DFT results

AgCu4Y (F-43m)
functional: GAM
DOS within ~0.2 eV of EF: 0.605 states/eV per atom

AuNb3 (Pm-3n), +3% biaxial strain in the (111) plane
functional: r2SCAN+SOC
DOS within ~0.2 eV of EF: 1.337 states/eV per atom
strain energy Es: 19.53 meV/atom
average in-plane stress (tensile positive): 6.016 GPa

InZnScY (F-43m), on the lattice of YScAgIn
functional: DFT-PBEsol
DOS within ~0.2 eV of EF: 0.791 states/eV per atom
Fermi-surface average of vF: 2.829 10⁵ m/s
free-carrier plasma energy averaged over all directions: 3.062 eV
bulk resistivity × MFP, directional mean: 18.61 10⁻¹⁶ Ω m²

AlIn2Hf (I-4m2)
functional: HISS
DOS within ~0.2 eV of EF: 0.254 states/eV per atom
Fermi-surface average of vF: 8.837 10⁵ m/s

AlB3As4 (R3m), at 10 GPa
functional: MS-PBEl
DOS within ~0.2 eV of EF: 0.062 states/eV per atom

Mo2RuNi (I4/mmm)
functional: DFT-HSE06
DOS within ~0.2 eV of EF: 0.401 states/eV per atom
Fermi-surface average of vF: 8.361 10⁵ m/s
E − E(P4/mmm): 11.60 meV/atom

ZrCaP2 (R-3m)
functional: DFT-PBEsol
DOS within ~0.2 eV of EF: 0.162 states/eV per atom
Fermi-surface average of vF: 6.068 10⁵ m/s
shear modulus (VRH average): 55.80 GPa
Hill-averaged Young's modulus: 137.9 GPa
c11: 159.5 GPa
c12: 42.98 GPa

TaPt5 (C2/m), +1.5% biaxial strain in the (001) plane
functional: DFT-r2SCAN
DOS within ~0.2 eV of EF: 0.627 states/eV per atom
strain energy Es: 7.244 meV/atom
average in-plane stress (tensile positive): 4.902 GPa

Nb2As (I4/mmm)
functional: HISS
DOS within ~0.2 eV of EF: 0.467 states/eV per atom

ScGaSeTe2 (R-3m)
functional: r2SCAN+rVV10
DOS within ~0.2 eV of EF: 0.274 states/eV per atom

Ta6O (C2/m), at 15 GPa
functional: DFT-PBEsol
DOS within ~0.2 eV of EF: 0.498 states/eV per atom

Cr7Ge (Pm-3), +1% biaxial strain in the (001) plane
functional: DFT-PBEsol
DOS within ~0.2 eV of EF: 0.924 states/eV per atom
strain energy Es: 3.895 meV/atom
average in-plane stress (tensile positive): 5.208 GPa

SnAuPd4 (C2/m), +1.5% uniaxial strain along [001]
functional: DFT-HSE06
DOS within ~0.2 eV of EF: 0.289 states/eV per atom
strain energy Es: 0.795 meV/atom
axial stress under uniaxial loading (tensile positive): 1.065 GPa

AlAu2Y (Fm-3m)
functional: r2SCAN+rVV10
DOS within ~0.2 eV of EF: 0.402 states/eV per atom

Zn2AgMg3 (P4/mmm)
functional: DFT (LDA)
DOS within ~0.2 eV of EF: 0.293 states/eV per atom

Ni3Sn (P63/mmc), +1.6% biaxial strain in the (0001) plane, other dimensions held
functional: LDA+SOC
DOS within ~0.2 eV of EF: 0.634 states/eV per atom